formula & symmetry & method & result & observed \\
\hline
trigonal MgCuZn$_3$ & P3$_1$ & r2SCAN meta-GGA & magnetization M 0.00 μB per atom & - \\
tetragonal BaAl$_2$Ge & P4mm & r2SCAN meta-GGA & E$_{form}$ -0.29 eV/atom & - \\
rhombohedral In$_6$IrO$_{12}$ & R$\bar{3}$ & r2SCAN meta-GGA & bulk modulus B$_0$ 170 GPa & - \\
tetragonal Ni$_4$Pd & I4/m & r2SCAN+rVV10 & E$_{form}$ 0.04 eV/atom & - \\
monoclinic Fe$_2$OCl$_4$ & C2/m & r2SCAN+U+rVV10 & computed band gap E$_g$ 1.96 eV & - \\
orthorhombic Ba$_2$Mg$_3$O$_5$ & Cmc2$_1$ & r2SCAN meta-GGA & E$_{form}$ -2.84 eV/atom & - \\
InV5O12 & C2/c & r2SCAN+U & mean atomic volume 12.4 Å³/atom & - \\
Be13C5N2 & R3m & r2SCAN meta-GGA & E$_{form}$ -0.47 eV/atom & - \\
orthorhombic LuTcN$_3$ & Pnma & r2SCAN meta-GGA & bulk modulus B$_0$ 259 GPa & - \\
monoclinic HfP$_2$Se$_6$ & C2 & r2SCAN+rVV10 & mean atomic volume 27.2 Å³/atom & - \\
Si3O4N2H2 & I-42m & r2SCAN meta-GGA & high-frequency dielectric constant 2.15 & - \\
rhombohedral MgSiN$_2$ (10$\bar{1}$4) surface & R$\bar{3}$m & r2SCAN meta-GGA & ionization energy 4.79 eV & - \\
thiospinel CuCo$_2$S$_4$ & - & r2SCAN meta-GGA & density ρ 4.91 g/cm3; energy above the convex hull of competing phases -41 meV per atom; cohesive energy 4.11 eV/atom; density of states at the Fermi level 0.58 per eV per atom & density 4.85 g/cm³ (carrollite) \\
SrNiF6 & P42/mcm & r2SCAN meta-GGA & computed band gap E$_g$ 2.06 eV & - \\
rhombohedral Li$_2$MnSn$_2$Ta$_4$S$_9$ & R3m & r2SCAN+rVV10 & computed band gap E$_g$ 0.00 eV & - \\
monoclinic RuCu & C2/m & r2SCAN meta-GGA & density ρ 10.93 g/cm3; energy above the convex hull of competing phases 30 meV per atom; cohesive energy 5.07 eV/atom; density of states at the Fermi level 0.56 per eV per atom & - \\